Computed values

[optB88-vdW] CdSb (cadmium antimonide) (P4/mmm): density of electronic states g(E) within roughly 0.2 eV on either side of the Fermi level = 0.466 states/eV per atom
[DFT (PBE)] V2RuFe (P4/mmm): density of electronic states g(E) within roughly 0.2 eV on either side of the Fermi level = 1.189 states/eV per atom, spin polarization near EF = 43.49 %, maximum local spin moment = 1.374 μB
[DFT (PBEsol)] Ni2Sn (P6_3/mmc), pressure: 10 GPa: density of electronic states g(E) within roughly 0.2 eV on either side of the Fermi level = 0.571 states/eV per atom
[PW91] WSeTe, sheet, +6% uniaxial strain along a shortest lattice vector (remark: doubtful): density of electronic states g(E) within roughly 0.2 eV on either side of the Fermi level = 0.119 states/eV per atom
[DFT (PBEsol)] Pt2Ni2SiGe3 (Pm), -0.5% [001] uniaxial strain: density of electronic states g(E) within roughly 0.2 eV on either side of the Fermi level = 0.360 states/eV per atom, E_strain = 0.176 meV per atom, uniaxial stress (+ tensile, − compressive) = -0.633 GPa
[DFT-LDA] WReSe4 (P-6m2): density of electronic states g(E) within roughly 0.2 eV on either side of the Fermi level = 0.629 states/eV per atom, maximum local spin moment = 0.000 μB
[vdW-DF-C09] HfMoTiN3 (Imm2): density of electronic states g(E) within roughly 0.2 eV on either side of the Fermi level = 0.404 states/eV per atom
[PBE+D3] Ga3Al2N2Sb3 (Imm2): density of electronic states g(E) within roughly 0.2 eV on either side of the Fermi level = 0.151 states/eV per atom, G_VRH = 37.47 GPa, Hill Young's modulus EH = 95.70 GPa, ν (Hill average) = 0.277, polycrystalline longitudinal sound velocity = 4.807 km/s, transverse wave speed cT in a polycrystalline solid = 2.669 km/s
[DFT (PBE)] TiTaS3Te (P3m1): density of electronic states g(E) within roughly 0.2 eV on either side of the Fermi level = 0.728 states/eV per atom
[DFT (PBEsol)] GaSbSeTe2 (Imm2), +1% [001] uniaxial strain (remark: doubtful): density of electronic states g(E) within roughly 0.2 eV on either side of the Fermi level = 0.348 states/eV per atom
[r2SCAN meta-GGA] InTe (indium monotelluride) (Fm-3m), pressure: 4 GPa: density of electronic states g(E) within roughly 0.2 eV on either side of the Fermi level = 0.417 states/eV per atom
[r2SCAN meta-GGA] SnSi4C3Ge2 (P3m1): density of electronic states g(E) within roughly 0.2 eV on either side of the Fermi level = 0.124 states/eV per atom
[LDA (VWN)] IrCuAl3 (P3m1), -3.6% (10-10) biaxial strain: density of electronic states g(E) within roughly 0.2 eV on either side of the Fermi level = 0.209 states/eV per atom
[optB88-vdW] NiGe (nickel germanide) (P6/mmm): density of electronic states g(E) within roughly 0.2 eV on either side of the Fermi level = 0.733 states/eV per atom
[r2SCAN meta-GGA] BaC2 (barium carbide) (I4/mmm), in the CaC2 lattice (remark: doubtful): density of electronic states g(E) within roughly 0.2 eV on either side of the Fermi level = 0.114 states/eV per atom
[AM05] Zn3Sb2 (trizinc diantimonide) (Pn-3m), pressure: 4.5 GPa (remark: doubtful): density of electronic states g(E) within roughly 0.2 eV on either side of the Fermi level = 0.256 states/eV per atom
[DFT (PBE)] BaSrCu2O4 (Amm2), -0.8% [100] uniaxial strain: density of electronic states g(E) within roughly 0.2 eV on either side of the Fermi level = 0.182 states/eV per atom, E_strain = 0.628 meV per atom, uniaxial stress (+ tensile, − compressive) = -1.102 GPa
[AM05] La2MoSbSe2 (P-4m2), at 2 GPa: density of electronic states g(E) within roughly 0.2 eV on either side of the Fermi level = 0.832 states/eV per atom
[DFT (PBEsol)] HgIn (R-3m): density of electronic states g(E) within roughly 0.2 eV on either side of the Fermi level = 0.401 states/eV per atom, average electron speed at the Fermi level = 13.02 10⁵ m/s
[r2SCAN meta-GGA] cubic LaFeO3 (Pm-3m): density of electronic states g(E) within roughly 0.2 eV on either side of the Fermi level = 0.300 states/eV per atom, spin polarization near EF = -34.38 %
[DFT (PBE)] MnCoPdNi (Pmmm): density of electronic states g(E) within roughly 0.2 eV on either side of the Fermi level = 1.040 states/eV per atom, average electron speed at the Fermi level = 2.725 10⁵ m/s, spin polarization near EF = -45.92 %, maximum local spin moment = 3.387 μB
[DFT (PBE)] δ-WN (P-6m2), +1.2% biaxial strain in the (0001) plane: density of electronic states g(E) within roughly 0.2 eV on either side of the Fermi level = 0.519 states/eV per atom, average electron speed at the Fermi level = 6.909 10⁵ m/s, E_strain = 5.364 meV per atom, ⟨σ∥⟩ (tension positive) = 7.146 GPa
[r2SCAN meta-GGA] LaPdIn (P-62m): density of electronic states g(E) within roughly 0.2 eV on either side of the Fermi level = 0.733 states/eV per atom
[DFT (PBEsol)] MgAlCH (P4/mmm), -0.75% [110] uniaxial strain: density of electronic states g(E) within roughly 0.2 eV on either side of the Fermi level = 0.112 states/eV per atom, E_strain = 0.290 meV per atom, uniaxial stress (+ tensile, − compressive) = -1.153 GPa
[DFT (PBEsol)] La2CoVS6 (P4/mmm): density of electronic states g(E) within roughly 0.2 eV on either side of the Fermi level = 0.659 states/eV per atom, spin polarization near EF = 78.18 %, maximum local spin moment = 1.125 μB
[vdW-DF-C09] RhCuAl4 (Cmmm), pressure: 10 GPa: density of electronic states g(E) within roughly 0.2 eV on either side of the Fermi level = 0.381 states/eV per atom
[DFT (PBE)] FeRhPdNi (Pmmm): density of electronic states g(E) within roughly 0.2 eV on either side of the Fermi level = 0.785 states/eV per atom, average electron speed at the Fermi level = 3.417 10⁵ m/s, spin polarization near EF = -7.75 %, maximum local spin moment = 2.985 μB
[vdW-DF-cx] Hf2SiGe (Pmmm): density of electronic states g(E) within roughly 0.2 eV on either side of the Fermi level = 0.433 states/eV per atom
[LAK] Nb3CrC2N2 (Cm): density of electronic states g(E) within roughly 0.2 eV on either side of the Fermi level = 0.324 states/eV per atom
[DFT-LDA] NbMoN2 (P-3m1), -1% uniaxial strain along [0001]: density of electronic states g(E) within roughly 0.2 eV on either side of the Fermi level = 0.371 states/eV per atom, E_strain = 2.497 meV per atom, uniaxial stress (+ tensile, − compressive) = -7.914 GPa
[DFT-LDA] Pt3TeSe5 (P31m), -1.5% [11-20] uniaxial strain: density of electronic states g(E) within roughly 0.2 eV on either side of the Fermi level = 0.294 states/eV per atom
[DFT (PBE)] antiperovskite Cr3PtN, +3.6% (111) biaxial strain: density of electronic states g(E) within roughly 0.2 eV on either side of the Fermi level = 1.295 states/eV per atom, spin polarization near EF = 1.70 %, maximum local spin moment = 0.676 μB, E_strain = 38.41 meV per atom, ⟨σ∥⟩ (tension positive) = 14.08 GPa